Simulation summary

Q: What does r²SCAN give for orthorhombic Pd3AuIn in Cmcm?
A: The density of states N(E) averaged over approximately E_F ± 0.2 eV is 0.410 states/eV per atom.

Task: estimate the PBEsol+DMFT result for the (110) surface of NbVFe2 in P4/mmm (5.9 Å film).
Answer: largest long-lived d-shell local moment in the paramagnetic state 0.637 μB, maximum equal-time d-shell moment 1.952 μB and QP mass enhancement 1.627

Task: estimate the HSE06 result for Pd substituting for Ni in W2RuNi in P4/mmm (1 in 8).
Answer: energy of substitution -0.04 eV

Q: What does SevenNet-l3i5 (machine-learned potential) give for neutral interstitial B (B_i) in trigonal Au3Bi5Sb in P31m (27-atom cell, from the pure elements)?
A: The E_form is 1.94 eV.

Q: What does HSE06 give for the (001) facet of tetragonal HfFe4Ge6 in I-42m (13.0 Å film)?
A: The E_vac − E_VBM is 5.32 eV.

Task: estimate the vdW-DF-cx result for the (100) facet of tetragonal TiAg4 in I4/m (12.8 Å film) (remark: doubtful: it includes the strain energy of another functional's geometry).
Answer: surface energy σ 2.00 J/m²

Q: What does PBEsol+DMFT give for hexagonal Ru3Ge in P63/mmc?
A: The largest long-lived d-shell local moment in the paramagnetic state is 0.262 μB, the maximum equal-time d-shell moment is 1.571 μB and the QP mass enhancement is 1.328.

Task: estimate the PBEsol result for tetragonal MgCoB in P4/nmm.
Answer: heat of formation -0.25 eV atom⁻¹